[r2SCAN+rVV10] bare Pt(111), reaction AlMe2(OiPr) → AlMe(OiPr)* + Me* (dissociative adsorption), 1.07 nm² cell (remark: its electronic state is in doubt; the saddle covers only a later part of the step): transition-state interatomic distance of the Al–C bond broken in the reaction = 2.82 Å, lower bound on the magnitude of the imaginary frequency at the transition state = 54 cm⁻¹